Within PBEsol, Cl diffusion along the coincidence interface of Mo(110) with Si-terminated 3C-SiC(111) (6:5 surface unit cells, twist angle 19.5°, in-plane strain in SiC of 2.3% and 0.2%) (remark: the same calculation in r2SCAN missed its lab check; an idealized interface) is found to have an Em of the substitutional Cl–Mo vacancy pair along [-111] of 2.46 eV, an Em^[-111] (Cl interstitial/interstitialcy) of 1.46 eV and an Em^[1-12] (Cl interstitial/interstitialcy) of 1.82 eV.